## Ti3V3MoCo in Fmmm
MACE-MPA-0 (machine-learned potential) results
remark: doubtful: the cell is unstable against strain in DFT
VRH shear modulus G: 29.67 GPa
modulus of elasticity (Hill average): 83.01 GPa
Poisson's ratio (Hill): 0.399
speed of sound (longitudinal, polycrystalline): 5.177 km s⁻¹
polycrystalline shear wave velocity: 2.123 km s⁻¹
Debye temperature Θ$_D$ from the average sound velocity: 295.2 K

## Cs$_2$CdPbO$_4$ in P2/m, #10
GGA-PBEsol results
cell volume per atom: 17.6 Å^3/atom